N_{i} in monoclinic HfO2 was studied in DFT-HSE06 (remark: N_i can rearrange into a lower defect; shallow levels aren't counted), where its maximum stable charge equals 3 e.
Within DFT-r2SCAN, the (001) surface plane of Sc6Te2Se (C2/m, monoclinic) (Te termination above Sc) is found to have a work function Φ of 3.33 eV.
Within DFT-r2SCAN, the (111) surface of Heusler Ni2MnSn (Fm-3m) (ending in Ni over Sn) is found to have a work function Φ of 4.31 eV.
Within DFT-r2SCAN, the (11-20) surface plane of CuSiAsS (R3m, rhombohedral) (CuSiAsS termination above CuSiAsS, from the bulk band edges) is found to have an electron affinity (EA) of 4.31 eV.
Sc4AsS3 (I4/mmm, tetragonal) was studied in DFT-r2SCAN, where its NN Sc–S separation equals 2.63 angstrom and its NN Sc–As separation equals 2.64 angstrom.
Within DFT-r2SCAN, the (0001) surface plane of YScAg2Sn2 (P3m1, trigonal) (a half layer of Y termination above Sn and, on the other side, a half layer of Y termination above Ag) is found to have an averaged surface energy E_surf of 1.33 J/m² and a mean surface stress (f_xx + f_yy)/2 (tension positive) of -0.6 N/m.
Ca_{i} in Ca2Ti3O8 (C2/m, monoclinic) was studied in r2SCAN with HSE06 band edges (remark: further charges may be stable), where its unpaired-spin count for q = +2 equals 0.00 and its unpaired-spin count for q = +1 equals 1.
The (100) surface plane of Sc3Ni2Si3 (Cmcm, orthorhombic) (Sc3Ni2Si3 termination above Sc3Ni2Si3) was studied in DFT-r2SCAN, where its surface energy γ equals 2.10 J/m².
Zn_{Ga}-C_{As} in CuAu-type InGaAs2 (an ordered alloy) was studied in DFT-HSE06, where its spin magnetic moment in the -2 charge state equals 0 μ_B.
The (11-2) surface of YMgAu4 (C2/m) (ending in YMgAu4 over YMgAu4) was studied in DFT-r2SCAN, where its surface energy γ equals 0.88 J/m².
Eu2TeBr2 (R-3m, rhombohedral) was studied in r2SCAN+rVV10, where its local magnetic moment on Eu equals 6.88 μ_B, its local magnetic moment on Te equals -0.06 μ_B and its local magnetic moment on Br equals -0.03 μ_B.
The (101) surface plane of FeIr4 (I4/m, tetragonal) (Fe termination above Ir) was studied in DFT-r2SCAN, where its work function Φ equals 4.42 eV.
Within DFT-r2SCAN, the (0001) surface plane of AlB2-type BaGa2 (P6/mmm, hexagonal) (Ba termination above 2 Ga and, on the other side, 2 Ga termination above Ba) is found to have an averaged surface energy E_surf of 0.97 J/m² and a mean surface stress (f_xx + f_yy)/2 (tension positive) of 0.1 N/m.
Within r2SCAN+rVV10, the (100) surface plane of PdTe2O5 (C2/c, monoclinic) (Te termination above 2 O) is found to have a change in distance of the outermost Te atoms from the slab midplane on relaxation of -0.06 angstrom.
Within DFT-r2SCAN, the (101) surface plane of melilite-type Ba2ZnGe2O7 (O (out of GeO) termination above Ba, 2 O, Ge (out of GeO) and ZnO, from the bulk band edges) is found to have an ionisation energy of 5.75 eV.
Within DFT-r2SCAN, neutral v_{Nb} in Nb3Ga2 (P4/mbm, tetragonal) (site 4h at 0.18 0.68 0.5, Nb-rich) is found to have a formation energy before relaxation of 3.91 eV and a net moment change of 0.0 μ_B.
Within r2SCAN with HSE06 band edges, Li_{i} in Li2Pt(IO3)6 (P3, trigonal) (remark: further charges may be stable) is found to have a charge-state transition level (+1/0) referenced to the VBM of 2.35 eV and a charge-state transition level (+1/0) under the CBM of 1.18 eV.
In on S's site in AgInS2 (Pna21) (site 4a at 0.09 0.13 0.38) was studied in DFT-HSE06 (remark: further charges may be stable), where its charge-state transition level (+3/+1) referenced to the VBM equals 0.55 eV, its charge-state transition level (+3/+1) under the CBM equals 1.06 eV, its charge-state transition level (+1/0) referenced to the VBM equals 1.48 eV and its charge-state transition level (+1/0) under the CBM equals 0.12 eV.
V_{Au} in BaAu2O4 (I41/a, tetragonal) was studied in r2SCAN with HSE06 band edges, where its PL FWHM (300 K, hole capture, initial charge -1) equals 0.33 eV.
Within r2SCAN+rVV10, the (111) surface plane of Cu2CdSiTe2Se2 (Fmm2, orthorhombic) (a half layer of Cd termination above Te, from the bulk band edges) is found to have an electron affinity (EA) of 3.87 eV.
Within DFT-r2SCAN, the (100) surface plane of LaAuO3 (Pbcm, orthorhombic) (LaO2 termination above O, from the bulk band edges) is found to have an electron affinity (EA) of 3.02 eV.
Within r2SCAN+U, a random alloy of Y0.625Gd0.375TiO3 (Pnma) is found to have a volume of 11.7 Å³/atom.
Within r2SCAN+rVV10 with HSE06 band edges, Se_{Zn} in Zn2TeSe (Cm, monoclinic) (site 2a at 0.24 0 0.75) is found to have a 0–0 transition energy for hole capture starting from charge state -1 of 1.41 eV, a Franck-Condon shift d_FC for capture of a hole by a center of charge -1 of 0.86 eV, an average phonon energy ⟨ħω⟩ for hole trapping at a defect of charge -1 of 9 meV, a S (Huang–Rhys, lower bound) for h⁺ capture at q = -1 of 90.2, a classical barrier height E_b for nonradiative h⁺ capture at q = -1 of 0.09 eV and a luminescence band maximum for radiative capture of a hole by the defect with charge -1 of 0.55 eV.
Within r2SCAN with HSE06 band edges, N on O's site in Sc2Mo3O12 (Pbcn) (site 8d at 0.03 0.32 0.42) is found to have a charge-state transition level (0/-1) referenced to the VBM of 2.40 eV and a charge-state transition level (0/-1) under the CBM of 2.74 eV.